Calculated properties

1. Nb8Mo7AsO32 (Fmm2, #42): r2SCAN+U net spin moment 0.06 μ_B/atom
2. cubic Pb2MgTeO6: G0W0 from r2SCAN quasi-particle gap from single-shot GW 4.69 eV
3. ZnMoN2 (P63mc, #186), (10-13) surface plane: r2SCAN specific surface energy 2.22 J m-2
4. LaBiOS2 (P4/nmm, #129): r2SCAN+D4 mean atomic volume 22.8 Å^3/atom
5. Hf3SnO8 (P-1, #2): HSE06 heat of formation -3.11 eV/atom
6. PuCuAl (Imma): r2SCAN shear modulus 50 GPa, modulus of elasticity in tension 125 GPa
7. Zr6Co2N (C2/m): r2SCAN bulk modulus B 123 GPa
8. La18Mn8AgSb36 (C2, #5): r2SCAN (remark: the magnetic order is undecided) net spin moment 0.57 μ_B/atom
9. RhAsTe (P213, #198): r2SCAN+rVV10 calculated minimum direct band gap 1.07 eV
10. BS (P63/mmc, #194): optB86b-vdW heat of formation -0.46 eV/atom
11. CdBe2Se3 (Cmc21, #36): HSE06 heat of formation -0.85 eV/atom
12. CdIn2GeAs4 (I-42m, #121): HSE06 calculated band gap 0.47 eV
13. Aurivillius-phase SrBi2Ta2O9 (Cmc21, #36): HSE06 calculated minimum direct band gap 3.79 eV; vs measured: band gap = 3.94 eV (photoconductivity)
14. GaAlS3 (Cc, #9): HSE06 heat of formation -0.99 eV/atom
15. Sr7AgPd24O32 (Im-3, #204): r2SCAN shear modulus 67 GPa, modulus of elasticity in tension 179 GPa
16. MnFeSi2 (P21, #4), (021) surface plane: r2SCAN specific surface energy 1.91 J m-2
17. Li2NiSn3O8 (R-3m), neutral O vacancy: r2SCAN+U change in total supercell magnetisation on introducing a vacancy 0.00 μB
18. HfPtGe (Pnma, #62), (210) surface plane: PBEsol specific surface energy 1.65 J m-2
19. NaLaPb2 (P4/mmm): r2SCAN heat of formation -0.56 eV/atom
20. SiPN3 (Cc), neutral Si vacancy: r2SCAN+rVV10 change in total supercell magnetisation on introducing a vacancy 0.00 μB
21. rosiaite (PbSb2O6): HSE06 heat of formation -1.40 eV/atom
22. Sm2Sn2O7 (Fd-3m, #227): r2SCAN mean atomic volume 13.2 Å^3/atom
23. Gd7ScNb8O32 (C2, #5): HSE06 calculated band gap 5.16 eV
24. Sr3Al2O6 (I4/mmm, #139): r2SCAN minimum surface energy among terminations of the (001) plane 0.70 J m-2